Calculated properties

Nb4CrRu3 (P4/mmm); DFT-r2SCAN; absorption of a small sphere in water (400 to 700 nm): 8.6 μm²/μm³; absorption of a small sphere in water (700 to 1350 nm): 3.6 μm²/μm³
Rb2Te (P63/mmc); r2SCAN+rVV10; gap slope with pressure: 159 meV/GPa; calculated gap slope with log volume: -2.46 eV; calculated least direct gap slope with log volume: -2.46 eV; hydrostatic bulk modulus: 15.4 GPa